Calculated properties

amorphous Al2O3 with 7.2 OH per nm², S atom (bonded to H and C, and to Al of the surface) of intact adsorbed EtSH, coverage 0.90 per nm²; HSE06 ΔSCF on r2SCAN+rVV10 geometries (remark: not checked against measurements; one small patch, and a learned potential made the glass; the surface is metastable, as it has a lower form); shift in sulfur 2p3/2 binding energy from that of sulfur bonded to hydrogen and carbon in ethanethiol vapour 0.28 eV